Task: estimate the DFT-r2SCAN result for tin impurity at the CSL Σ5 (310)[001] symmetric tilt boundary in fcc iridium (substituting for Ir 0.6 Å from the boundary plane, one solute atom per 0.94 nm²) (remark: this method missed its lab check).
Answer: solute segregation energy, referenced to a substitutional site in bulk Ir (negative values favour segregation) -0.75 eV